Calculated properties

| crystal | symmetry | system | functional | remark | result |
|---|---|---|---|---|---|
| tetragonal AgAu₂Sn | P4/mmm | - | HSE06 | - | D(E) averaged from about 0.2 eV below to about 0.2 eV above EF 0.244 states/eV per atom; mean Fermi velocity ⟨vF⟩ 11.19 10⁵ m/s |
| KZn4Sb3 | P4/mmm | - | r2SCAN | - | D(E) averaged from about 0.2 eV below to about 0.2 eV above EF 0.116 states/eV per atom |
| tetragonal AlRh₃ | I4/mmm | - | rev-vdW-DF2 | - | D(E) averaged from about 0.2 eV below to about 0.2 eV above EF 0.832 states/eV per atom; mean Fermi velocity ⟨vF⟩ 2.264 10⁵ m/s |
| orthorhombic SnTiV₂ | Ama2 | with the lattice vectors of TiNb₂Sn | PBEsol | - | D(E) averaged from about 0.2 eV below to about 0.2 eV above EF 1.716 states/eV per atom; spin polarization P close to the Fermi level -18.96 %; largest atomic spin magnetic moment 0.488 Bohr magnetons |
| cubic AuIn₂Pd | Fm3̄m | with the lattice vectors of PdNiIn₂ | LDA (VWN) | - | D(E) averaged from about 0.2 eV below to about 0.2 eV above EF 0.219 states/eV per atom; mean Fermi velocity ⟨vF⟩ 12.21 10⁵ m/s |
| tetragonal TiVW₂ | P4/mmm | - | LDA | - | D(E) averaged from about 0.2 eV below to about 0.2 eV above EF 1.197 states/eV per atom; mean Fermi velocity ⟨vF⟩ 4.582 10⁵ m/s |
| YSc2GaO | P4/mmm | - | r²SCAN+rVV10 | - | D(E) averaged from about 0.2 eV below to about 0.2 eV above EF 0.675 states/eV per atom |
| orthorhombic AlV₂Zn₅ | C222 | - | WC | - | D(E) averaged from about 0.2 eV below to about 0.2 eV above EF 0.529 states/eV per atom; spin polarization P close to the Fermi level -53.68 %; largest atomic spin magnetic moment 2.153 Bohr magnetons |
| trigonal F₆GaHgSn | P3 | - | rVV10 | - | D(E) averaged from about 0.2 eV below to about 0.2 eV above EF 0.352 states/eV per atom; Voigt–Reuss–Hill shear modulus 12.20 GPa; aggregate Young's modulus Y (VRH) 32.07 GPa; second-order elastic constant C11 60.84 GPa; second-order elastic constant C12 37.23 GPa; second-order elastic constant C13 15.53 GPa |
| MnPtNi4 | Cmmm | -1.5% uniaxial strain along [100] | HSE06 | - | D(E) averaged from about 0.2 eV below to about 0.2 eV above EF 0.286 states/eV per atom; spin polarization P close to the Fermi level -24.73 %; largest atomic spin magnetic moment 4.160 Bohr magnetons; ΔE vs. the undeformed cell 1.032 meV per atom; stress along the uniaxial loading direction (positive for tension) -1.712 GPa |
| 1T-silicon ditelluride | - | - | r2SCAN | doubtful | D(E) averaged from about 0.2 eV below to about 0.2 eV above EF 0.398 states/eV per atom; mean Fermi velocity ⟨vF⟩ 5.351 10⁵ m/s |
| orthorhombic Ta₂TiW₃ | Cmm2 | - | HISS+SOC | - | D(E) averaged from about 0.2 eV below to about 0.2 eV above EF 0.660 states/eV per atom |
| InGaPSb | R3m | +1.2% uniaxial strain along [0001] | PBEsol | - | D(E) averaged from about 0.2 eV below to about 0.2 eV above EF 0.088 states/eV per atom; ΔE vs. the undeformed cell 1.176 meV per atom; stress along the uniaxial loading direction (positive for tension) 1.136 GPa |
| orthorhombic IrTi | Cmmm | (001)-plane biaxial strain: +0.75% | optB86b-vdW | - | D(E) averaged from about 0.2 eV below to about 0.2 eV above EF 0.802 states/eV per atom; mean Fermi velocity ⟨vF⟩ 3.528 10⁵ m/s; ΔE vs. the undeformed cell 2.102 meV per atom; mean in-plane stress σ∥ (positive = tensile) 3.255 GPa |
| cubic InPtZr | F4̄3m | - | LDA | - | D(E) averaged from about 0.2 eV below to about 0.2 eV above EF 1.893 states/eV per atom; mean Fermi velocity ⟨vF⟩ 1.707 10⁵ m/s |
| cubic AuMg₂Ni | Fm3̄m | - | revTPSS | - | D(E) averaged from about 0.2 eV below to about 0.2 eV above EF 0.426 states/eV per atom; mean Fermi velocity ⟨vF⟩ 8.118 10⁵ m/s |